Formula	Symmetry	Case	Method	Remark	Result
HfO2/SiO2/Si(110)	-	Hf atom (bonded to 5 O at 2.02 to 2.11 Å; 3.3 Å from the defect's centre; 3.5 Å into the amorphous HfO2 from the SiO2/HfO2 interface nearest the channel's lower face) at interstitial H (charge +1; 5.2 Å into the amorphous HfO2 from the SiO2/HfO2 interface nearest the channel's lower face) in a stack	PBEsol ΔSCF on HSE06 geometries	atoms' shifts narrowly missed their lab check; one small model of the interface; includes a wider rearrangement of the stack; a final state kept from drawing electrons into an empty level; the frozen core made Hf's shifts 21% too large in test molecules	core-level shift (CLS) of Hf 4f from its mean binding energy inside the pristine (defect-free) amorphous HfO2 0.29 eV; initial-state contribution to the Hf 4f core-level shift relative to the mean line position inside defect-free amorphous HfO2 0.30 eV; core-hole relaxation contribution to the Hf 4f chemical shift vs. the defect-free a-HfO2 interior average -0.01 eV
monoclinic HfO2	P21/c	Tc on Hf's site, charge +3, atom: Hf with 7 O at 2.03 to 2.32 Å, 4.0 Å from the defect	HSE06 ΔSCF on r2SCAN geometries	such values missed their lab check, which had only other elements; the frozen core may make Hf's shifts 10 to 20% too large	Hf 4f binding energy shift with respect to the pristine bulk 0.81 eV
ZrHfO4	Pc, #7	H at an interstitial site next to Ta incorporated on the Hf sublattice, polar orthorhombic phase, Hf and Zr in alternate (001) planes, charge -2, atom: Hf with 7 O at 2.07 to 2.33 Å and 1 H at 2.11 Å, 2.1 Å from the defect	HSE06 ΔSCF on r2SCAN geometries	such values missed their lab check, which had only other elements; the frozen core may make Hf's shifts 10 to 20% too large	Hf 4f binding energy shift with respect to the pristine bulk -0.69 eV
Hf0.5Zr0.5O2/SiO2/Si(001)	-	Hf atom (bonded to 5 O at 2.00 to 2.11 Å; 2.1 Å from the defect's centre; 3.8 Å into the amorphous Hf0.5Zr0.5O2 from the SiO2/Hf0.5Zr0.5O2 interface nearest the channel's lower face) at an O vacancy (charge 0; 2.8 Å into the amorphous Hf0.5Zr0.5O2 from the SiO2/Hf0.5Zr0.5O2 interface nearest the channel's lower face) in a stack	PBEsol ΔSCF on HSE06 geometries	atoms' shifts narrowly missed their lab check; one small model of the interface; without the defect, a final state kept from drawing electrons into an empty level; a final state kept from drawing electrons into an empty level; the frozen core made Hf's shifts 21% too large in test molecules	ΔEB(Hf 4f) relative to the same atom in the defect-free system -0.30 eV; initial-state Hf 4f binding energy shift relative to the same atom in the defect-free structure -0.05 eV; ΔEB^final(Hf 4f), screening term only, vs. the same atom without the defect -0.25 eV